Computed values

## ScTi3N5 (Cmcm)
r2SCAN+rVV10 results
mass per unit volume: 4.73 g cm⁻³
signed distance to the hull of all other phases (positive above): 28 meV per atom
atomization energy per atom: 6.63 eV/atom
DOS at the Fermi level: 0.02 per eV per atom

## Sr2CoTeSe5 (I-4m2)
DFT (r2SCAN) results
net spin moment: 0.0 μB per atom

## MoN9 (I4/m)
DFT (r2SCAN) results
shear modulus μ: 11 GPa
Young's modulus E: 27 GPa

## Na13Sn4TcO18 (C2), start: HSE06
derived from G0W0 from HSE06 results
G0W0 correction to the HSE06 band gap: 1.35 eV

## low-temperature orthorhombic lanthanum copper oxide
DFT (HSE06) results
HSE06 generalized Kohn–Sham gap underlying the G₀W₀ calculation: 3.33 eV

## Fe3CrO6 (Cm)
r2SCAN+U results
FM stabilisation energy against the most favourable competing order: -190 meV per magnetic atom

## Ru2AgP3 (Pm)
r2SCAN+rVV10 results
enthalpy of formation: -0.5 eV/atom

## Fe3GaAl2 (Pmmm)
DFT (r2SCAN) results
shear modulus μ: 83 GPa
Young's modulus E: 208 GPa

## VN2O7 (C2/m)
r2SCAN+U+rVV10 results
mass per unit volume: 2.53 g cm⁻³
signed distance to the hull of all other phases (positive above): 15 meV per atom

## VB2O4 (Pccn)
r2SCAN+U results
cell volume per atom: 8 Å3/atom

## Co3Pd3GeSi2(20-21) slab (P-62m)
DFT (r2SCAN) results
surface formation energy: 1.5 J/m²

## Pa2SbTe (P63/mmc)
r2SCAN+rVV10 results
net spin moment: 0.0 μB per atom

## SrMg2Ge (P42/mmc)
DFT (r2SCAN) results
remark: the magnetic order is undecided
net spin moment: 0.1 μB per atom

## Mn2Si3O8 (P-1)
DFT (r2SCAN) results
enthalpy of formation: -2.7 eV/atom

## HfZn (Pm-3m), (221) surface
DFT (r2SCAN) results
workfunction: 4.0 eV

## Y2Co3Ru (R-3m)
DFT (r2SCAN) results
enthalpy of formation: -0.2 eV/atom

## Li2SrF4 (I-4)
r2SCAN+rVV10 results
cell volume per atom: 13 Å3/atom

## In3P2 (P3m1)
r2SCAN+rVV10 results
enthalpy of formation: -0.2 eV/atom

## aluminium monoselenide (AlSe) (P63/mmc), without spin polarization
r2SCAN+rVV10 results
mass per unit volume: 3.51 g cm⁻³
atomization energy per atom: 4.04 eV/atom

## SrFe2Si2 (I4/mmm)
DFT (PBEsol) results
theoretical band gap Eg: 0.0 eV

## Y3MnC4 (Immm), double counting: fixed, bands: pbesol, kelvin: 600
PBEsol+DMFT at 600 K with a fixed double counting results
percentage of magnetic-ion-derived states at the poorer edge of the DMFT gap Eg, reported as 0 if Eg is zero or set by a wide band: 0.00 %

## Ti2NbSb (P42/mmc)
DFT (r2SCAN) results
enthalpy of formation: -0.4 eV/atom

## CrSeI (Pmmn), (001) surface
r2SCAN+rVV10 results
surface formation energy: 0.1 J/m²

## AlMoO3(PO4) (P1)
r2SCAN+rVV10 results
enthalpy of formation: -2.5 eV/atom